First-principles data

Task: estimate the ωB97X-D3(BJ) result for the vapor-phase oxidative addition (OA) step Mo(C6H6)(CO)2 + HI → MoH(C6H6)I(CO)2 (remark: the path may end in a higher isomer of the product).
Answer: distance in the product between the formerly bonded I and H atoms 4.15 angstrom, Mayer bond order (MBO) of the cleaved I–H bond in the product 0.00, length of the newly formed Mo–I bond in the product 2.77 angstrom, Mo–I Mayer bond order in the product (new bond) 0.97, length of the newly formed Mo–H bond in the product 1.69 angstrom and Mo–H Mayer bond order in the product (new bond) 0.79